DFT results

## Sr2MgSn6 [P-3m1]
r2SCAN meta-GGA results
width of the hyperbolic region: 0.00 eV
avg. Im ε_inter for λ from 800 to 2500 nm: 36

## Ag3Cl2F [No. 36]
r2SCAN meta-GGA results
effective electron mass in the b direction: 0.31 mₑ
c-axis electron effective mass: 0.33 mₑ
electron effective mass along [100]: 0.35 mₑ

## CoPd5Se [P4/mmm]
r2SCAN meta-GGA results
average atomic basin volume of cobalt from Bader analysis: 11.3 Å3
average atomic basin volume of palladium from Bader analysis: 16.3 Å3
average atomic basin volume of selenium from Bader analysis: 16.6 Å3

## PuTaO6 [No. 12]
r2SCAN+U results
cell volume per atom: 15 Å³/atom

## C8H8EuNO9 [No. 2]
r2SCAN+rVV10 results
shear modulus: 12.4 GPa
Young's modulus: 32.7 GPa
transverse contraction ratio: 0.31
crystallographic density Dx: 2.61 g/cm3
B: 24.0 GPa
universal anisotropy index (5G_V/GR + KV/KR − 6): 5.7

## LaY2Ni6 [No. 191]
r2SCAN meta-GGA results
average partial charge on lanthanum by Bader partitioning: 1.41 e
average partial charge on yttrium by Bader partitioning: 1.71 e
average partial charge on nickel by Bader partitioning: -0.81 e

## Pt2RhS4 [No. 74]
r2SCAN meta-GGA results
450 nm reflectance: 50 %
550 nm reflectance: 50 %
633 nm reflectance: 50 %
650 nm reflectance: 50 %

## K2TiI4Cl2 [C2/m]
r2SCAN+rVV10 shifted to the HSE06 gap results
theoretical optical absorption onset relative to Eg: 0.27 eV
photon energy at which the direct absorption coefficient reaches 10 μm⁻¹: 2.17 eV
absorption coefficient at 589 nm from direct transitions: 3.1 per μm
limiting efficiency of a 0.5-micrometre-thick solar cell based on the direct absorption spectrum: 21.1 %

## Ba2Ni2Ag [No. 71]
r2SCAN meta-GGA results
theoretical band gap: 0.0 eV

## Mg2RhP [Amm2]
r2SCAN meta-GGA results
stiffness coefficient c11: 88.7 GPa
stiffness coefficient c12: 61.5 GPa
stiffness coefficient c13: 90.2 GPa
stiffness coefficient c22: 141 GPa
stiffness coefficient c23: 49.9 GPa
stiffness coefficient c33: 149 GPa

## MoAl3 [No. 12]
r2SCAN meta-GGA results
450 nm reflectance: 52 %
550 nm reflectance: 51 %
633 nm reflectance: 50 %
650 nm reflectance: 50 %

## ThAgPO [P4/nmm]
r2SCAN shifted to the HSE06 gap results
theoretical optical absorption onset relative to Eg: 0.32 eV
photon energy at which the direct absorption coefficient reaches 10 μm⁻¹: 2.33 eV
absorption coefficient at 589 nm from direct transitions: 4.5 per μm
limiting efficiency of a 0.5-micrometre-thick solar cell based on the direct absorption spectrum: 8.5 %

## Sr2Rh4AuSb3 [No. 115]
r2SCAN meta-GGA results
ħω_p: 3.19 eV
root-mean-square Fermi velocity: 3.61 ×10⁵ m/s
resistivity–mean free path product (ρλ): 18.4 ×10⁻¹⁶ Ω m²
minimum plasma frequency: 2.41 eV
maximum Drude plasma frequency: 3.52 eV
best-axis ρλ: 15.0 ×10⁻¹⁶ Ω m²

## RbAg2PO4 [I-42m]
r2SCAN meta-GGA results
cell volume per atom: 15 Å³/atom

## C7H12O10SZn [No. 9]
r2SCAN+rVV10 results
mh* along c: 14 mₑ

## RbAgBaBr4 [No. 11]
r2SCAN+rVV10 results
CBM effective mass: 0.40 mₑ

## GaTh5Se4 [No. 87]
r2SCAN+rVV10 results
width of the hyperbolic region: 0.00 eV
avg. Im ε_inter for λ from 800 to 2500 nm: 31

## BaMgCu [No. 189]
r2SCAN meta-GGA results
interband imaginary permittivity ε″ at 0.5 eV: 83
interband imaginary permittivity ε″ at 0.75 eV: 52
interband imaginary permittivity ε″ at 1 eV: 32
interband imaginary permittivity ε″ at 1.25 eV: 15
interband imaginary permittivity ε″ at 1.5 eV: 18
interband imaginary permittivity ε″ at 2 eV: 12

## KBr2F11 [No. 140]
r2SCAN meta-GGA results
K 3p orbital occupancy per atom: 6.0
K 3p-band center vs. VBM (occupied states): -10.17 eV
Br 4p orbital occupancy per atom: 2.1
Br 4p-band center vs. VBM (occupied states): -7.39 eV
F 2p orbital occupancy per atom: 5.4
F 2p-band center vs. VBM (occupied states): -2.91 eV

## Au2RuF8 [P-1]
r2SCAN+rVV10 results
average atomic basin volume of gold from Bader analysis: 20.6 Å3
average atomic basin volume of ruthenium from Bader analysis: 9.6 Å3
average atomic basin volume of fluorine from Bader analysis: 13.3 Å3

## Ba2TiS4 [No. 11]
r2SCAN+rVV10 results
stiffness coefficient c11: 52.6 GPa
stiffness coefficient c12: 16.4 GPa
stiffness coefficient c13: 32.8 GPa
stiffness coefficient c22: 59.5 GPa
stiffness coefficient c23: 21.4 GPa
stiffness coefficient c33: 75.2 GPa

## Na2Ag2USe4 [No. 12]
r2SCAN meta-GGA results
formation energy from the elements: -1.1 eV atom⁻¹

## Sr2SmCu2NbO8 [No. 140]
r2SCAN+U results
net non-4f magnetic moment: 0.00 μB per formula unit

## La2CuScTe5 [Cmc21]
r2SCAN+rVV10 results
hole effective mass along a: 0.25 mₑ
mh* along c: 0.73 mₑ
b-axis hole mass mh,b: 1.0 mₑ

## CeZn2 [No. 74]
r2SCAN meta-GGA results
width of the hyperbolic region: 0.00 eV
avg. Im ε_inter for λ from 800 to 2500 nm: 41

## Zr3Cu2AuAl3 [No. 189]
r2SCAN meta-GGA results
ħω_p: 1.54 eV
root-mean-square Fermi velocity: 2.27 ×10⁵ m/s
resistivity–mean free path product (ρλ): 51.4 ×10⁻¹⁶ Ω m²
minimum plasma frequency: 1.29 eV
maximum Drude plasma frequency: 1.94 eV
best-axis ρλ: 33.9 ×10⁻¹⁶ Ω m²

## ordered MnTe0.5Se1.5 [No. 164]
r2SCAN+rVV10 results
Te atomic magnetic moment μ(Te): -0.22 μB
Se atomic magnetic moment μ(Se): -0.18 μB

## Lu2PoS2 [No. 71]
r2SCAN+rVV10 results
Lu 5d orbital occupancy per atom: 1.9
Lu 4f orbital occupancy per atom: 14
Lu 4f-band center vs. VBM (occupied states): -4.85 eV
Po 6p orbital occupancy per atom: 4.6
Po 6p-band center vs. VBM (occupied states): -1.53 eV
S 3p orbital occupancy per atom: 4.7

## AgInF6 [No. 148]
r2SCAN meta-GGA results
average spin moment per Ag atom including induced moments: 2 μB

## Pb2ZnPuO8 [No. 12]
r2SCAN meta-GGA results
Pu–O nearest-neighbor distance: 1.85 angstrom
Zn–O nearest-neighbor distance: 1.95 angstrom
Pb–O nearest-neighbor distance: 2.14 angstrom

## CsRb2NpCl8 [No. 10]
r2SCAN+rVV10 results
total DOS at the Fermi energy calculated with SOC: 0.59 per eV per atom

## BiMn2O6 [No. 162]
r2SCAN+U results
average spin moment per Mn atom including induced moments: 3 μB